Calculated properties

orthorhombic CsCuAuNbTe4 (No. 33)
functional: r2SCAN+rVV10
cell volume per atom: 33 Å3/atom